Q: What does PBE give for the Nb_Sn defect (next to 6 Se) in ordered SnS₀.₅Se₁.₅ (P3̄m1, No. 164) (dopant: Nb, 8.33%) (remark: doubtful)?
A: The total spin magnetic moment of the cell is 0.244 Bohr magnetons and the maximum local spin moment is 0.129 Bohr magnetons.

Task: estimate the PBE0@PBE result for the (001) surface of C (Ia-3) (4.5 Å film, hydrogen-capped).
Answer: electron affinity (EA) 0.57 eV